Relaxed structures from a DFT study of As on Al's site at the Al core of the 30° Shockley partial in AlAs (F-43m)

They can include metastable forms and reference structures, such as a clean host or a free molecule. Learned potentials proposed many of the starting structures, and made any amorphous part.

The defect in the dipole's cell (Al287As289, charge +3, net moment 1 μB), relaxed in r2SCAN:
576
Lattice="21.4726 -19.6914 0.9582 20.3661 19.6914 -0.876 0 0 16.0645" pbc="T T T"
As 12.513 9.414 -0.376
Al 14.848 10.226 -0.26
Al 28.765 10.239 -0.311
As 17.215 6.142 -0.205
As 24.18 6.136 -0.171
Al 19.537 6.953 -0.171
Al 26.482 6.961 -0.223
As 19.512 9.41 -0.187
As 26.462 9.409 -0.232
Al 21.831 10.225 -0.181
As 14.874 12.699 -0.24
Al 17.212 13.505 -0.161
Al 24.148 13.5 -0.177
As 21.94 2.856 -0.089
Al 17.282 3.687 -0.137
Al 24.239 3.685 -0.11
As 21.834 12.683 -0.148
As 17.273 15.971 -0.074
As 24.169 15.957 -0.102
Al 15.238 0.415 0.04
Al 22.065 0.402 0.036
Al 19.612 16.804 -0.049
As 12.994 -0.462 0.127
Al 26.915 -2.872 0.239
Al 13.017 -2.924 0.281
As 29.343 -6.956 0.387
As 31.702 -3.608 0.391
Al 10.745 -6.306 0.465
Al 31.671 -6.114 0.48
As 10.78 -3.897 0.47
As 8.403 -7.016 0.594
Al 6.103 -2.903 0.711
Al 34.059 -2.863 0.819
As 6.146 -0.431 0.85
Al 3.908 0.443 0.955
As 41.257 -0.421 1.051
Al 38.965 0.419 1.112
As 34.251 -0.403 1.217
As 4.236 2.885 1.206
Al 6.598 3.682 1.272
As 6.654 6.144 1.374
Al 34.58 3.797 1.488
As 34.596 6.226 1.516
Al 9 6.926 1.555
Al 11.346 10.247 1.61
As 11.439 2.816 1.665
As 32.27 3.038 1.687
As 13.706 6.137 1.709
Al 29.954 7 1.653
As 29.946 9.441 1.669
As 9.595 -0.616 1.756
Al 13.762 3.676 1.784
Al 27.691 3.707 1.85
As 20.704 6.134 1.845
As 27.66 6.154 1.774
Al 16.035 6.954 1.788
Al 23.015 6.953 1.837
As 16.019 9.418 1.762
As 22.99 9.407 1.823
Al 18.348 10.227 1.817
Al 25.302 10.224 1.785
As 25.298 12.676 1.814
As 18.455 2.861 1.894
As 25.411 2.859 1.899
Al 20.768 3.68 1.907
As 18.363 12.691 1.85
Al 20.688 13.509 1.869
Al 23.06 16.804 1.932
As 23.269 -0.422 2.039
As 30.133 -0.427 2.021
Al 25.567 0.409 2.012
As 20.737 15.97 1.953
As 16.308 -0.416 2.103
Al 11.786 0.402 2.054
Al 18.609 0.41 2.058
Al 32.271 0.672 2.14
As 18.763 -16.814 2.203
Al 21.087 -15.981 2.165
As 21.147 -13.524 2.244
As 21.086 -3.689 2.182
Al 16.44 -2.871 2.211
Al 23.399 -2.877 2.188
Al 16.548 -12.669 2.308
Al 23.474 -12.706 2.254
As 16.538 -10.223 2.331
As 23.494 -10.245 2.283
Al 18.856 -9.412 2.285
Al 25.822 -9.436 2.328
As 18.828 -6.958 2.268
As 25.816 -6.971 2.3
Al 14.184 -6.163 2.35
Al 21.145 -6.146 2.252
As 14.142 -3.707 2.308
As 28.106 -3.692 2.283
Al 30.429 -2.872 2.337
Al 28.142 -6.162 2.372
Al 9.565 -3.016 2.396
As 30.495 -10.284 2.469
Al 11.897 -9.445 2.463
As 11.883 -7.003 2.495
As 32.841 -6.957 2.517
Al 7.241 -6.207 2.614
Al 35.185 -6.18 2.723
As 7.255 -3.758 2.668
Al 7.498 0.412 2.736
As 35.245 -3.709 2.809
Al 37.602 -2.897 2.903
As 2.829 -0.423 2.969
Al 0.54 0.421 3.025
As 37.818 -0.436 3.107
Al 35.554 0.413 3.197
As 7.818 2.821 3.266
As 35.686 2.877 3.442
Al 33.438 7.02 3.543
Al 10.188 3.586 3.607
As 10.181 6.071 3.592
As 12.513 9.411 3.641
Al 31.098 3.853 3.695
As 31.108 6.268 3.666
Al 12.51 6.931 3.695
Al 28.781 10.24 3.697
As 14.942 2.855 3.832
As 28.864 2.878 3.843
As 17.208 6.135 3.811
As 24.19 6.137 3.841
Al 19.532 6.95 3.845
Al 26.492 6.97 3.788
As 19.513 9.41 3.827
As 26.471 9.42 3.781
Al 14.846 10.225 3.761
Al 21.833 10.229 3.834
As 14.869 12.697 3.786
Al 24.162 13.511 3.837
As 21.945 2.857 3.923
Al 17.271 3.676 3.883
Al 24.242 3.684 3.902
As 21.845 12.689 3.866
Al 17.205 13.503 3.861
As 24.216 15.974 3.911
Al 22.099 0.405 4.04
Al 28.949 0.418 4.012
As 17.258 15.968 3.955
Al 19.594 16.8 3.974
As 19.803 -0.419 4.056
As 26.683 -0.431 4.059
Al 15.084 0.408 4.077
As 22.221 -16.812 4.168
Al 17.632 -15.973 4.228
Al 24.557 -15.984 4.179
As 17.612 -3.694 4.214
As 24.576 -3.701 4.218
Al 19.916 -2.873 4.182
As 12.747 -0.43 4.191
As 17.678 -13.517 4.299
As 24.627 -13.525 4.265
Al 19.999 -12.696 4.261
Al 26.962 -12.716 4.331
As 20.006 -10.239 4.291
As 26.994 -10.249 4.348
Al 22.329 -9.426 4.288
As 15.358 -6.969 4.342
As 22.309 -6.967 4.269
Al 24.631 -6.161 4.294
Al 17.668 -6.148 4.278
Al 12.959 -2.883 4.301
Al 26.891 -2.883 4.256
As 13.073 -10.241 4.442
Al 15.383 -9.417 4.352
As 29.341 -6.96 4.403
As 31.701 -3.617 4.397
Al 29.329 -9.442 4.454
Al 10.69 -6.146 4.487
Al 31.67 -6.117 4.494
As 10.646 -3.659 4.5
As 8.399 -7.001 4.606
Al 6.175 -2.901 4.721
Al 34.068 -2.887 4.81
As 6.428 -0.435 4.815
Al 4.088 0.411 4.941
As 41.204 -0.425 5.092
Al 32.231 0.676 5.108
As 34.368 -0.439 5.188
Al 38.92 0.421 5.159
As 4.265 2.867 5.212
Al 6.616 3.671 5.271
As 6.663 6.136 5.378
Al 34.587 3.782 5.466
As 34.597 6.216 5.528
Al 9.004 6.924 5.564
Al 11.345 10.249 5.626
As 11.396 2.786 5.706
As 32.279 3.025 5.654
As 13.694 6.117 5.729
Al 29.942 7.024 5.694
As 29.94 9.459 5.7
Al 13.739 3.65 5.81
Al 27.684 3.711 5.835
As 27.654 6.159 5.792
Al 16.028 6.941 5.806
Al 23.018 6.951 5.848
As 16.017 9.407 5.778
As 22.99 9.405 5.837
Al 18.347 10.221 5.833
Al 25.301 10.22 5.799
As 25.294 12.671 5.834
As 18.46 2.861 5.906
As 25.403 2.86 5.917
Al 20.772 3.679 5.92
As 20.706 6.134 5.858
As 18.367 12.684 5.863
Al 20.691 13.506 5.881
Al 23.067 16.807 5.934
As 30.229 -0.391 5.997
Al 18.623 0.409 6.038
As 20.745 15.968 5.96
As 16.328 -0.421 6.054
As 23.237 -0.426 6.076
Al 25.523 0.407 6.051
As 18.75 -16.813 6.223
Al 21.076 -15.98 6.186
As 21.078 -3.693 6.206
Al 16.441 -2.875 6.21
Al 23.389 -2.88 6.207
As 21.143 -13.522 6.262
Al 16.546 -12.672 6.321
Al 23.469 -12.701 6.272
As 23.493 -10.241 6.299
Al 18.853 -9.414 6.304
Al 25.822 -9.433 6.346
As 18.824 -6.96 6.291
As 25.818 -6.968 6.316
Al 21.14 -6.15 6.272
As 14.144 -3.712 6.285
As 28.114 -3.682 6.292
Al 30.438 -2.844 6.331
Al 11.657 0.388 6.273
As 16.537 -10.225 6.353
Al 11.895 -9.444 6.448
As 11.885 -7.004 6.443
Al 14.189 -6.166 6.35
Al 28.145 -6.155 6.386
As 30.496 -10.286 6.484
As 32.837 -6.956 6.534
Al 7.237 -6.221 6.638
Al 9.538 -3.013 6.633
Al 35.177 -6.168 6.745
As 7.233 -3.775 6.72
As 35.222 -3.69 6.842
Al 37.58 -2.886 6.926
As 2.862 -0.417 6.918
Al 0.568 0.421 6.998
Al 7.365 0.436 6.958
As 37.725 -0.419 7.154
As 9.539 -0.608 7.256
Al 35.444 0.467 7.262
As 7.779 2.856 7.303
As 35.662 2.908 7.463
Al 10.166 3.603 7.637
As 10.173 6.083 7.61
Al 33.432 7.024 7.55
Al 31.093 3.77 7.68
As 31.121 6.209 7.676
Al 12.507 6.933 7.711
As 12.514 9.412 7.656
Al 28.766 10.24 7.719
As 14.966 2.857 7.845
As 28.84 2.894 7.847
As 17.216 6.141 7.827
Al 26.482 6.963 7.804
As 19.513 9.409 7.844
As 26.462 9.411 7.8
Al 14.849 10.224 7.775
Al 21.832 10.224 7.85
As 14.875 12.696 7.795
As 21.937 2.855 7.943
Al 17.283 3.686 7.895
Al 24.236 3.684 7.917
As 24.18 6.136 7.86
Al 19.538 6.952 7.86
As 21.835 12.682 7.883
Al 17.212 13.503 7.872
Al 24.149 13.499 7.854
As 24.171 15.956 7.93
Al 29 0.457 7.954
As 17.274 15.969 7.956
Al 19.612 16.803 7.984
As 19.759 -0.417 8.082
As 26.728 -0.422 8.054
Al 15.24 0.415 8.072
Al 22.061 0.402 8.065
As 22.231 -16.813 8.175
Al 17.623 -15.973 8.247
Al 24.567 -15.987 8.183
As 17.592 -3.689 8.233
As 24.58 -3.697 8.232
Al 19.901 -2.871 8.2
As 12.995 -0.462 8.159
As 17.675 -13.518 8.315
As 24.631 -13.527 8.273
Al 19.997 -12.697 8.279
Al 26.968 -12.726 8.34
As 20.008 -10.24 8.307
Al 22.33 -9.426 8.305
As 22.312 -6.967 8.285
Al 24.634 -6.158 8.309
Al 17.655 -6.145 8.297
Al 13.018 -2.923 8.313
Al 26.894 -2.878 8.261
As 26.996 -10.256 8.362
Al 15.37 -9.414 8.368
As 15.341 -6.963 8.362
As 29.338 -6.964 8.418
As 31.683 -3.614 8.409
As 13.052 -10.223 8.457
Al 29.329 -9.447 8.469
Al 10.745 -6.305 8.497
Al 31.664 -6.115 8.509
As 10.781 -3.896 8.503
As 8.403 -7.014 8.625
Al 6.105 -2.904 8.742
Al 34.034 -2.862 8.846
As 6.147 -0.432 8.882
Al 3.909 0.442 8.987
As 41.253 -0.422 9.089
Al 38.959 0.417 9.144
As 4.237 2.884 9.238
As 34.207 -0.391 9.255
Al 6.599 3.682 9.305
As 6.654 6.144 9.407
Al 34.574 3.786 9.496
As 34.592 6.218 9.539
Al 9.001 6.925 9.588
Al 11.347 10.246 9.641
As 11.44 2.816 9.697
As 32.254 3.042 9.697
As 13.706 6.136 9.741
Al 29.943 7.02 9.687
As 29.941 9.456 9.71
As 9.596 -0.616 9.787
Al 13.763 3.676 9.817
As 27.655 6.159 9.807
Al 16.036 6.952 9.821
As 16.021 9.415 9.795
Al 18.35 10.225 9.849
Al 25.302 10.224 9.817
As 25.299 12.677 9.847
As 18.456 2.861 9.927
As 25.404 2.861 9.932
Al 20.768 3.679 9.94
Al 27.683 3.712 9.858
As 20.704 6.134 9.877
Al 23.016 6.953 9.868
As 22.991 9.407 9.855
As 18.366 12.688 9.881
Al 20.69 13.507 9.901
As 30.083 -0.439 10.003
Al 25.539 0.409 10.041
As 20.74 15.969 9.984
Al 23.062 16.803 9.964
As 16.308 -0.415 10.136
As 23.25 -0.425 10.078
Al 11.787 0.402 10.086
Al 18.61 0.409 10.091
Al 32.195 0.678 10.14
As 18.762 -16.817 10.23
Al 21.087 -15.983 10.196
As 21.081 -3.692 10.216
Al 16.441 -2.871 10.244
Al 23.393 -2.879 10.22
As 21.145 -13.525 10.277
Al 16.544 -12.674 10.335
Al 23.473 -12.708 10.287
As 23.492 -10.248 10.315
Al 18.853 -9.415 10.317
As 18.826 -6.961 10.301
As 25.811 -6.975 10.332
Al 21.142 -6.149 10.285
As 14.142 -3.706 10.341
As 28.091 -3.699 10.308
Al 30.408 -2.873 10.344
As 16.536 -10.227 10.363
Al 25.82 -9.439 10.359
Al 14.184 -6.162 10.383
Al 28.137 -6.167 10.4
Al 9.565 -3.016 10.429
As 30.495 -10.284 10.502
Al 11.896 -9.442 10.496
As 11.883 -7 10.529
As 32.842 -6.958 10.544
Al 7.241 -6.207 10.646
As 7.255 -3.758 10.701
Al 35.184 -6.177 10.754
As 35.241 -3.698 10.835
Al 7.499 0.412 10.768
Al 37.605 -2.904 10.933
As 2.831 -0.424 11.002
As 37.808 -0.443 11.149
Al 0.543 0.422 11.056
Al 35.549 0.416 11.206
As 7.819 2.821 11.298
As 35.692 2.874 11.452
Al 10.189 3.586 11.639
As 10.182 6.071 11.624
Al 33.442 7.016 11.565
Al 31.077 3.871 11.677
As 31.107 6.279 11.701
Al 12.511 6.931 11.727
As 12.514 9.411 11.673
Al 28.777 10.246 11.735
As 17.209 6.134 11.844
Al 26.488 6.972 11.82
As 26.469 9.421 11.816
Al 14.847 10.224 11.792
As 14.871 12.698 11.814
As 14.942 2.855 11.865
As 28.855 2.888 11.864
Al 17.272 3.675 11.916
Al 24.24 3.686 11.934
As 24.187 6.139 11.875
Al 19.533 6.949 11.878
As 19.513 9.409 11.86
Al 21.833 10.228 11.866
As 21.846 12.689 11.898
Al 17.209 13.5 11.892
Al 24.163 13.511 11.87
As 24.217 15.974 11.943
Al 28.915 0.433 11.971
As 21.944 2.858 11.958
As 17.263 15.966 11.984
Al 19.599 16.8 12.004
As 19.801 -0.419 12.094
As 26.666 -0.432 12.092
Al 15.084 0.408 12.11
Al 22.095 0.406 12.08
As 22.222 -16.811 12.199
Al 24.558 -15.983 12.211
As 17.611 -3.695 12.248
Al 19.916 -2.873 12.217
As 12.747 -0.43 12.223
Al 17.643 -15.973 12.253
As 17.676 -13.519 12.328
As 24.628 -13.524 12.298
Al 19.999 -12.696 12.293
As 20.006 -10.239 12.323
Al 22.329 -9.425 12.32
As 22.31 -6.966 12.302
Al 24.633 -6.16 12.327
Al 17.667 -6.149 12.311
As 24.576 -3.699 12.252
Al 12.958 -2.883 12.334
Al 26.891 -2.882 12.281
Al 26.963 -12.714 12.363
As 26.996 -10.246 12.38
Al 15.382 -9.419 12.383
As 15.358 -6.971 12.375
As 29.344 -6.955 12.432
As 31.699 -3.617 12.407
As 13.073 -10.245 12.474
Al 29.331 -9.441 12.487
Al 10.69 -6.145 12.521
Al 31.676 -6.126 12.522
As 10.646 -3.658 12.534
As 8.397 -6.997 12.642
Al 6.175 -2.9 12.753
Al 34.052 -2.904 12.834
As 6.43 -0.435 12.847
As 32.235 0.696 12.868
Al 4.09 0.412 12.972
As 41.206 -0.425 13.121
Al 38.927 0.428 13.189
As 4.266 2.868 13.244
As 34.369 -0.408 13.272
Al 6.617 3.672 13.303
As 6.664 6.138 13.41
Al 34.638 3.763 13.486
As 32.288 3.022 13.649
As 34.586 6.198 13.556
Al 9.005 6.926 13.597
As 11.395 2.786 13.738
Al 29.939 7.022 13.729
As 29.94 9.457 13.734
Al 11.348 10.25 13.658
Al 13.739 3.651 13.843
As 13.694 6.117 13.761
As 27.652 6.159 13.825
Al 16.028 6.941 13.837
As 16.018 9.407 13.809
Al 25.3 10.22 13.834
As 18.46 2.861 13.939
Al 27.682 3.713 13.865
As 20.705 6.134 13.892
Al 23.016 6.952 13.882
As 22.989 9.406 13.871
Al 18.348 10.22 13.865
As 18.367 12.684 13.896
As 25.293 12.671 13.868
Al 20.692 13.506 13.913
As 30.244 -0.37 13.956
As 25.404 2.862 13.951
Al 20.771 3.68 13.955
As 20.746 15.968 13.992
Al 23.068 16.808 13.966
As 16.327 -0.422 14.088
As 23.246 -0.424 14.114
Al 18.622 0.409 14.074
Al 25.533 0.413 14.092
Al 21.081 -15.976 14.217
As 21.081 -3.693 14.239
Al 16.44 -2.876 14.243
Al 23.394 -2.879 14.243
As 18.752 -16.808 14.255
As 21.145 -13.518 14.294
Al 23.472 -12.695 14.304
As 23.499 -10.233 14.331
Al 18.852 -9.418 14.337
As 18.824 -6.963 14.323
As 25.832 -6.951 14.348
Al 21.141 -6.15 14.305
As 14.143 -3.714 14.318
As 28.14 -3.645 14.322
Al 11.657 0.388 14.305
Al 16.544 -12.682 14.352
As 16.533 -10.233 14.384
Al 25.83 -9.423 14.378
Al 14.188 -6.168 14.382
Al 28.163 -6.137 14.418
Al 30.492 -2.86 14.369
As 30.498 -10.283 14.516
Al 11.896 -9.447 14.48
As 11.885 -7.007 14.475
As 32.841 -6.952 14.566
Al 7.235 -6.218 14.674
Al 9.537 -3.013 14.666
Al 35.181 -6.166 14.77
As 7.231 -3.774 14.754
As 35.228 -3.679 14.863
As 2.864 -0.416 14.949
Al 37.591 -2.887 14.955
Al 0.571 0.423 15.028
Al 7.365 0.437 14.991
As 37.729 -0.418 15.173
As 9.538 -0.607 15.289
Al 35.468 0.496 15.349
As 7.779 2.856 15.335
As 35.671 2.927 15.511
As 10.173 6.084 15.642
Al 33.44 7.017 15.588
Al 10.165 3.604 15.669
As 31.136 6.178 15.688
Al 12.507 6.935 15.743
Al 31.099 3.734 15.753
As 14.965 2.857 15.877
As 28.84 2.899 15.883
Al 29.065 0.481 16.037
As 19.762 -0.416 16.115
As 26.782 -0.416 16.077
As 22.231 -16.811 16.207
Al 24.568 -15.984 16.215
Al 19.902 -2.871 16.232
Al 17.638 -15.964 16.284
As 17.677 -13.512 16.349
As 24.632 -13.525 16.305
Al 20 -12.692 16.311
As 20.011 -10.236 16.339
Al 22.334 -9.421 16.337
As 22.319 -6.961 16.317
Al 24.642 -6.151 16.342
Al 17.655 -6.146 16.329
As 17.593 -3.689 16.265
As 24.595 -3.688 16.264
Al 26.969 -12.723 16.372
As 26.998 -10.252 16.394
Al 15.371 -9.417 16.4
As 15.341 -6.965 16.393
As 13.053 -10.229 16.487
Al 29.331 -9.442 16.501
